Calculated properties

orthorhombic TiPtSi (Pnma) by SevenNet-l3i5 (machine-learned potential) → isotropic shear modulus μ (Hill approximation) 58.59 GPa, Young's modulus (Voigt–Reuss–Hill average) 159.2 GPa
L12 Pt3Pb (Pm-3m) by PET-OMat-S (machine-learned potential) → bulk elastic modulus 173 GPa
rhombohedral Pb2SnTiO6 (R3m) by PBEsol+U → CBM effective mass 0.42 mₑ
rhombohedral AgAl (R-3m), -1.2% biaxial strain in the (0001) plane by EAM (force field) (remark: doubtful: it relaxed to a cell whose proportions differ from the given one's by over 8%) → volume 16.5 Å3/atom
Ca3GeS (Imma), -4.5% uniaxial strain along [010] by PET-OMat-S+D3(BJ) (machine-learned potential) → volume 26.9 Å3/atom
tetragonal Cd2ZnS3 (I-4m2), +2% uniaxial strain along [100] by PBEsol → calculated minimum direct band gap 1.190 eV
In2Ga6TeSe7 (P3m1), +5.4% shear strain between [1-100] and [0001] by HSE06@PBE → calculated electronic band gap 0.98 eV
trigonal MnZnTe2 (P-3m1) by MACE-MPA-0 (machine-learned potential) → heat of formation -0.17 eV/atom
ReMoO6 (P4mm) by r2SCAN → lowest optical phonon frequency at Γ (imaginary shown as negative) -32.55 cm-1
IrLi3N (Pm-3m) by SevenNet-0 (machine-learned potential) → heat of formation 0.49 eV/atom
tetragonal Pb2FeN2 (I4/mmm) by MACE-MPA-0 (machine-learned potential) (remark: not the ground state) → heat of formation 0.57 eV/atom
rhombohedral ordered Cd0.5Zn0.5O (R3m), -1% biaxial strain in the (11-20) plane by SevenNet-l3i5+D3(BJ) (machine-learned potential) → lowest optical phonon frequency at Γ (imaginary shown as negative) 57.97 cm-1